Simulation summary

## ordered Ge0.5Si0.5F4 in I41/a
r²SCAN+D4 results
cell volume per atom: 13.7 Å³/atom